DFT results

compound, method, result
gas-phase reaction Al(C2H5)2(CH3) → AlH(C2H5)(CH3) + C2H4, PBE0-D3(BJ), imaginary frequency of the transition state (magnitude) 612 cm-1; breaking C-H bond distance at the TS 1.759 angstrom; breaking Al-C bond distance at the TS 2.158 angstrom; aluminum-hydrogen distance in the activated complex (bond being formed) 1.67 angstrom
gas-phase reaction BeEt2 → BeHEt + C2H4, PBE0-D3(BJ), imaginary frequency of the transition state (absolute value) 504 cm-1; transition-state C-H bond length (bond being broken) 1.765 angstrom; transition-state Be-C bond length (bond being broken) 1.837 angstrom; internuclear distance of the partially formed Be-H bond in the activated complex 1.398 angstrom
gas-phase reaction Ti(NMe2)4 + H2 → TiH(NMe2)3 + HNMe2, PBE0-D3(BJ), imaginary frequency of the transition state (absolute value) 990 cm-1; H-H distance of the breaking bond at the TS 0.966 angstrom; transition-state Ti-N bond length (bond being broken) 2.091 angstrom; internuclear distance of the partially formed N-H bond in the activated complex 1.389 angstrom; internuclear distance of the partially formed Ti-H bond in the activated complex 1.940 angstrom
gas-phase reaction BH2I → BH + HI, PBE0-D3(BJ), imaginary frequency of the transition state (absolute value) 510 cm-1; transition-state B-H bond length (bond being broken) 2.399 angstrom; transition-state B-I bond length (bond being broken) 2.899 angstrom; internuclear distance of the partially formed I-H bond in the activated complex 1.620 angstrom
gas-phase reaction InH2(OiPr) → InH2(OH) + propene, PBE0-D3(BJ), imaginary frequency of the transition state (absolute value) 1542 cm-1; transition-state C-H bond length (bond being broken) 1.529 angstrom; transition-state O-C bond length (bond being broken) 1.720 angstrom; internuclear distance of the partially formed O-H bond in the activated complex 1.146 angstrom
gas-phase reaction Ta(NEt2)5 + HF → TaF(NEt2)4 + HNEt2, PBE0-D3(BJ), imaginary frequency of the transition state (absolute value) 86 cm-1; transition-state F-H bond length (bond being broken) 1.049 angstrom; transition-state Ta-N bond length (bond being broken) 2.199 angstrom; internuclear distance of the partially formed N-H bond in the activated complex 1.424 angstrom; internuclear distance of the partially formed Ta-F bond in the activated complex 3.190 angstrom
gas-phase reaction Al(CH3CH(CH2)CH3)2Br → AlH(CH3CH(CH2)CH3)Br + CH3C(CH2)CH3, PBE0-D3(BJ), imaginary frequency of the transition state (magnitude) 629 cm-1; breaking C-H bond distance at the TS 1.734 angstrom; breaking Al-C bond distance at the TS 2.078 angstrom; aluminum-hydrogen distance in the activated complex (bond being formed) 1.66 angstrom
gas-phase reaction Ti(NMe2)3(O2CH) → TiH(NMe2)3 + CO2, PBE0-D3(BJ), imaginary frequency of the transition state (absolute value) 264 cm-1; transition-state C-H bond length (bond being broken) 1.867 angstrom; transition-state Ti-O bond length (bond being broken) 2.580 angstrom; internuclear distance of the partially formed Ti-H bond in the activated complex 1.787 angstrom
gas-phase reaction TaF4(NMe2) → TaHF4 + MeN=CH2, PBE0-D3(BJ), imaginary frequency of the transition state (absolute value) 315 cm-1; transition-state C-H bond length (bond being broken) 1.908 angstrom; transition-state Ta-N bond length (bond being broken) 2.249 angstrom; internuclear distance of the partially formed Ta-H bond in the activated complex 1.844 angstrom
the gas-phase reaction SnCl3(NEtMe) → SnHCl3 + MeN=CHMe, PBE0-D3(BJ), imaginary frequency of the transition state (absolute value) 943 cm-1; transition-state C-H bond length (bond being broken) 1.719 angstrom; transition-state Sn-N bond length (bond being broken) 2.126 angstrom; internuclear distance of the partially formed Sn-H bond in the activated complex 1.923 angstrom
gas-phase reaction RuCpEt(CO)2 + NH3 → RuEt(NH2)(CO)2 + CpH, ωB97M-V, imaginary frequency of the transition state (absolute value) 662 cm-1; transition-state N-H bond length (bond being broken) 1.567 angstrom; transition-state Ru-C bond length (bond being broken) 3.178 angstrom; internuclear distance of the partially formed C-H bond in the activated complex 1.214 angstrom; internuclear distance of the partially formed Ru-N bond in the activated complex 2.104 angstrom
the gas-phase reaction Si(tBu)Cl3 → SiHCl3 + Me2C=CH2, PBE0-D3(BJ), imaginary frequency of the transition state (absolute value) 548 cm-1; transition-state C-H bond length (bond being broken) 1.806 angstrom; transition-state Si-C bond length (bond being broken) 2.140 angstrom; internuclear distance of the partially formed Si-H bond in the activated complex 1.547 angstrom
the gas-phase reaction GeH3(NEtMe) → GeH4 + MeN=CHMe, PBE0-D3(BJ), imaginary frequency of the transition state (absolute value) 939 cm-1; transition-state C-H bond length (bond being broken) 2.015 angstrom; transition-state Ge-N bond length (bond being broken) 1.962 angstrom; internuclear distance of the partially formed Ge-H bond in the activated complex 1.946 angstrom
the gas-phase reaction ScEt3 → ScHEt2 + C2H4, PBE0-D3(BJ), imaginary frequency of the transition state (absolute value) 97 cm-1; transition-state C-H bond length (bond being broken) 2.183 angstrom; transition-state Sc-C bond length (bond being broken) 2.493 angstrom; internuclear distance of the partially formed Sc-H bond in the activated complex 1.889 angstrom
gas-phase reaction cyclo[C(CH2CH3)CH2CH2CH2CH2CH] → cyclo[C(CH2CH3)CHCH2CH2CHCH] + H2, PBE0-D3(BJ), imaginary frequency of the transition state (magnitude) 1041 cm-1; shortest C-H distance in the transition state (breaking bond) 1.624 Å; longest C-H distance in the transition state (breaking bond) 1.638 Å; length of the forming H-H bond at the TS 0.907 angstrom
gas-phase reaction Hf(iBu)Cl3 → HfHCl3 + Me2C=CH2, PBE0-D3(BJ), imaginary frequency of the transition state (absolute value) 245 cm-1; transition-state C-H bond length (bond being broken) 1.803 angstrom; transition-state Hf-C bond length (bond being broken) 2.430 angstrom; internuclear distance of the partially formed Hf-H bond in the activated complex 1.837 angstrom